First-principles data

* diamond cubic silicon, boron–chromium complex (B$_{Si}$–Cr$_{i}$), charge 0, spin 5/2, about C3v symmetry, nucleus: Si with 4 Si at 2.36 to 2.41 Å and 1 Cr at 2.79 Å, 2.79 Å from the atom with the most spin, mean of 3 alike: DD-PBE0 on HSE06 geometries (remark: the isotropic part lacks core polarization) ²⁹Si Fermi contact term -0.07 MHz, anisotropic part b of the silicon-29 hyperfine interaction (where A∥ = a + 2b) -1.41 MHz